Simulation summary

## amorphous SiO₂ (4.1 OH/nm²), etch step (*O)2SiF(OH) + HF(g) + H2O(g) → (*O)SiF2(OH) + *OH + H2O(g) (HF breaking the Si-O back bond, with H2O as the proton's relay), at a site where one Si atom starts bonded to F at 1.59, O at 1.59, O at 1.61, O at 1.63 Å, 1.45 nm² cell
rev-vdW-DF2//r²SCAN+rVV10 results
remark: not checked against measurements; a better way to the gas may need less; one patch of a glass that a learned potential made; one site of one small amorphous model; the reference surface relaxed to a lower form; the surface is metastable, as it has a lower form
energy change on desorption of the gaseous product: 0.66 eV